First-principles data

1. K₂AgSbBr₆ in Fm-3m, No. 225, P = 3 GPa: LDA computed smallest direct gap 1.820 eV